[rev-vdW-DF2] atomic Ir adsorbed on Ir(111) precovered with 3.9 C per nm², 1.03 nm² cell (remark: the search may have missed a lower arrangement of the layer): minimum Ir-Ir bond length between adsorbate and surface = 2.58 angstrom